Calculations on a (11-20)-oriented surface of MnPdS2 [#166] (7.8 Å slab) with DFT (PBEsol) yield a specific surface energy of 0.65 J m-2. Calculations on a (0001)-oriented surface of Mg2CuAl [#194] (12.6 Å slab) with EAM (force field) yield a specific surface energy of 0.50 J m-2. Calculations on a (10-10)-oriented surface of LuPtSn [#189] (19.1 Å slab) with r²SCAN+SOC (remark: doubtful: it includes the strain energy of another functional's geometry) yield a specific surface energy of 1.44 J m-2. Calculations on the (100) surface of Mo2CoNi [I4/mmm] (5.5 Å film) with SevenNet-0 (machine-learned potential) yield a specific surface energy of 2.64 J m-2. Calculations on a (001)-oriented surface of lutetium sesquitelluride (Lu2Te3) [#70] (12.6 Å slab) with MACE-MPA-0 (machine-learned potential) yield a specific surface energy of 0.35 J m-2. With hybrid DFT (HSE06), we obtain for the (111) surface of Ca2Rh6B [Fm-3m] (4.7 Å film) (remark: doubtful: it includes the strain energy of another functional's geometry) a specific surface energy of 1.53 J m-2. With DFT-LDA, we obtain for a (10-10)-oriented surface of Co3AuSn2 [#164] (7.5 Å slab) (remark: doubtful: it includes the strain energy of another functional's geometry) a specific surface energy of 2.10 J m-2. Calculations on a (110)-oriented surface of MgWRh2 [#123] (10.1 Å slab) with DFT-LDA yield a specific surface energy of 2.38 J m-2. With DFT (r2SCAN), we obtain for a (100)-oriented surface of Sr3Cr2O8 [#5] (8.6 Å slab) a specific surface energy of 0.70 J m-2. Calculations on a (100)-oriented surface of CaBiO2I [#107] (4.0 Å slab) with DFT (r2SCAN) yield a specific surface energy of 0.50 J m-2. With PET-MAD-S 1.6 (machine-learned potential), we obtain for the (010) surface of Cu6Zn5Al [Cmmm] (6.3 Å film) a specific surface energy of 1.34 J m-2. With DFT (r2SCAN), we obtain for the (110) surface of La5Ag3 [P4/mmm] (5.3 Å film) a specific surface energy of 0.78 J m-2. With SevenNet-0 (machine-learned potential), we obtain for a (001)-oriented surface of Au3Cu2 [#71] (7.5 Å slab) a specific surface energy of 0.86 J m-2. Measurements on Cu0.4Au0.6 (alloy) find a mean surface energy of 0.91 J/m² (1123 K). Calculations on a (100)-oriented surface of Zr6MoRh [#139] (11.6 Å slab) with HISS (remark: doubtful: it includes the strain energy of another functional's geometry) yield a specific surface energy of 1.74 J m-2. With PET-OMAD-S+D3(BJ) (machine-learned potential), we obtain for a (010)-oriented surface of RbAu2AsS4 [#23] (11.8 Å slab) a specific surface energy of 0.33 J m-2. Calculations on a (11-20)-oriented surface of MoNi2Si3 [#160] (3.7 Å slab) with DFT (r2SCAN) yield a specific surface energy of 1.82 J m-2.